Simulation summary

Calculations on Ag substituting for Au in CaAu2Cd (space group Fm-3m) (1 in 16) with r²SCAN yield an energy of substitution of 0.65 eV.